First-principles data

Calculations on the reaction Ti(N(CH3)2)2(NH)Cl* → Ti(N(CH3)2)2NCl* + H* on N/Ti-terminated TiN(100) with rev-vdW-DF2 yield a d(N–H) at the transition state for the bond being cleaved of 1.39 Å, a modulus of the imaginary harmonic frequency of the transition structure on a rigid slab of 1469 cm-1, a net adsorbate charge at the transition state from Bader analysis of -0.90 e and a ZPE correction to E$_a$,fwd of -0.11 eV.
With rev-vdW-DF2, we obtain for NH$_2$N* dissociation to NHN* + H* at the (111) surface of iridium a d(N–H) at the transition state for the bond being cleaved of 1.48 Å, a modulus of the imaginary harmonic frequency of the transition structure on a rigid slab of 866 cm-1, a net adsorbate charge at the transition state from Bader analysis of -0.09 e and a ZPE correction to E$_a$,fwd of -0.22 eV.
Calculations on the reaction Ta(NH2)F4* → Ta(HF)(NH)F3* on N-terminated ε-TaN(10-11) with rev-vdW-DF2 yield a d(N–H) at the transition state for the bond being cleaved of 1.94 Å, a F–H distance in the transition state, forming bond of 0.96 Å, a modulus of the imaginary harmonic frequency of the transition structure on a rigid slab of 189 cm-1, a net adsorbate charge at the transition state from Bader analysis of -1.05 e and a ZPE correction to E$_a$,fwd of -0.11 eV.
With rev-vdW-DF2, we obtain for the reaction Mo((CH3)3CNH)((CH3)3CN)(NH2)* → Mo((CH3)3CN)2(NH2)* + H* on Mo/N-terminated β-Mo2N(001) (remark: the barrier may be too low, as DFT didn't follow the whole path) a d(N–H) at the transition state for the bond being cleaved of 1.36 Å, a modulus of the imaginary harmonic frequency of the transition structure on a rigid slab of 1355 cm-1, a net adsorbate charge at the transition state from Bader analysis of -0.97 e and a ZPE correction to E$_a$,fwd of -0.21 eV.
With rev-vdW-DF2, we obtain for the step in which adsorbed NH$_2$ and adsorbed O react to give adsorbed NH and adsorbed OH on Rh(111) a d(N–H) at the transition state for the bond being cleaved of 1.37 Å, a H–O distance in the transition state, forming bond of 1.18 Å, a modulus of the imaginary harmonic frequency of the transition structure on a rigid slab of 1331 cm-1, a net adsorbate charge at the transition state from Bader analysis of -0.93 e and a ZPE correction to E$_a$,fwd of -0.16 eV.
Calculations on the reaction NH3* → NH2* + H* on Mo(110) with rev-vdW-DF2 yield a d(N–H) at the transition state for the bond being cleaved of 1.33 Å, a modulus of the imaginary harmonic frequency of the transition structure on a rigid slab of 1286 cm-1, a net adsorbate charge at the transition state from Bader analysis of -0.31 e and a ZPE correction to E$_a$,fwd of -0.18 eV.
With rev-vdW-DF2, we obtain for CH$_2$NH* dissociation to CH$_2$N* + H* at the (10$\bar{1}$5) surface of ruthenium a d(N–H) at the transition state for the bond being cleaved of 1.53 Å, a modulus of the imaginary harmonic frequency of the transition structure on a rigid slab of 1278 cm-1, a net adsorbate charge at the transition state from Bader analysis of -0.58 e and a ZPE correction to E$_a$,fwd of -0.25 eV.
With rev-vdW-DF2, we obtain for NH$_3$* → NH$_2$* + H* on Ni/Si-terminated NiSi(111) a d(N–H) at the transition state for the bond being cleaved of 1.49 Å, a modulus of the imaginary harmonic frequency of the transition structure on a rigid slab of 1210 cm-1, a net adsorbate charge at the transition state from Bader analysis of -0.58 e and a ZPE correction to E$_a$,fwd of -0.20 eV.